{"formula": "TiTaNb2Co4", "sg": "#38", "case": "uniaxial ε_[001] = +1.6%, ε_⊥ = 0", "xc": "DFT (PBE)", "N(E) within ~0.2 eV of E_F [states/eV per atom]": 0.948}
{"formula": "ScB5As6", "sg": "Amm2", "xc": "rev-vdW-DF2", "atomic volume [A^3/atom]": 16}
{"formula": "MnZnOTe", "sg": "#156", "case": "ε_biax = -2% in the (0001) plane", "xc": "DFT (PBE)", "atomic volume [A^3/atom]": 20}
{"formula": "SnGeSi2O8", "sg": "Imm2", "case": "-2% biaxial strain in the (001) plane", "xc": "rigid-ion Morse (force field)", "strain-induced change in total energy [meV atom⁻¹]": 10.69, "average in-plane normal stress (+ tensile, − compressive) [GPa]": -9.066}